compound	case	method	remark	result
isolated neutral Se–Cs atom pair	lowest electronic state found, head-on collision, vs. center-of-mass energy	scalar-relativistic PBE0	not checked against measurements	distance of closest approach (at 1 eV) 2.151 Å; distance of closest approach (at 3 eV) 2.033 Å; distance of closest approach (at 10 eV) 1.805 Å; distance of closest approach (at 30 eV) 1.534 Å; distance of closest approach (at 100 eV) 1.219 Å; distance of closest approach (at 300 eV) 0.936 Å
bare Mo(110) surface	surface Mo atom (bonded to 10 Mo, and to C of the adsorbate; level with the adsorbate-free surface's top heavy atom; one of 2 alike) beside intact adsorbed PhSH, coverage 0.89 × 10¹⁴ cm⁻²	r²SCAN ΔSCF on r²SCAN+rVV10 geometries	its lab check passed, but had no case like this; at best metastable, as a reacted form is lower	core-level Mo 3d5/2 binding energy (from the Fermi level, calibrated to one measured line) 227.70 eV; core-level Mo 3d5/2 binding-energy shift (relative to the substrate's own line) -0.19 eV; initial-state part of the Mo 3d5/2 shift (relative to the substrate's own line) -0.08 eV; final-state (screening) part of the Mo 3d5/2 shift (relative to the substrate's own line) -0.11 eV
perovskite-type SrTiO3 with 2 La and 1 vacancy, both on the Sr sublattice, per 4 formula units	lowest arrangement found, stress-free, space group Amm2, pseudocubic axes a ≤ b ≤ c	DFT (LDA)	not checked against measurements	lattice constant a 3.806 Å; lattice constant b 3.847 Å; lattice constant c 3.852 Å; volume per formula unit 56.40 Å³; mean bond angle at the anions that join octahedra 165.2 degrees
gaseous ZrI3	name: zirconium triiodide	ωB97M-V//ωB97X-D3(BJ)	-	vertical ionization energy 7.63 eV
NF3 on O-terminated TiN(111), with 1 ML O in the next-layer N sites and 1/3 of the O atoms capped by H	molecular adsorption, coverage 1.08 nm⁻²	r²SCAN+rVV10	an idealized termination; at best metastable, as a reacted form is lower in r2SCAN+rVV10	net Bader charge on the adsorbate -0.01 e; work function change on adsorption 0.12 eV
amorphous Al2O3 with 7.2 F/nm²	reaction Al(NMe2)* + F* + Ga(NMe2)3(g) → Al(NMe2)2* + GaF(NMe2)2(g) at a top Al atom (originally bonded to 2 O and 2 F), in-plane supercell area: 1.11 nm2	RPBE//r²SCAN+rVV10	not checked against measurements; a state may be metastable; one patch of a glass that a learned potential made; the surface is metastable, as it has a lower form	reaction energy of the ligand's uptake 0.26 eV
wurtzite Al0.67Sc0.33N(0001) capacitor with short-circuited Al(111) electrodes	10 cation layers thick, ordered alloy with minority cations in zigzag chains, fcc Al strained to match the film, abrupt interfaces, single domain	RPBE on r²SCAN+rVV10 geometries	not checked against measurements; an electrode reconstructed	out-of-plane electric field in the film (negative if it opposes the polarization) 0.6 MV/cm
bare Ru(0001)	reaction [C2H5O]* + Ru(tmm)(CO)3 → [C2H5O]Ru(tmm)(CO)2* + CO (Ru(tmm)(CO)3 = tricarbonyl(trimethylenemethane)ruthenium) at a full inhibitor layer of ethanol (bound by EtOH → C2H5O* + ½ H2; 5.7 per nm²), less one molecule per cell,, 1.57 nm² cell, gas at 10 Pa	transition-state theory on r²SCAN+rVV10	not checked against measurements; from a constrained structure, not a true saddle; the top may be a constrained point on the way into the layer; with estimated vibrations	log10 of the net rate per site in s⁻¹, ignoring competing reactions (150 °C) -1.8; log10 of the net rate per site in s⁻¹, ignoring competing reactions (250 °C) -1.8; log10 of the net rate per site in s⁻¹, ignoring competing reactions (350 °C) -1.7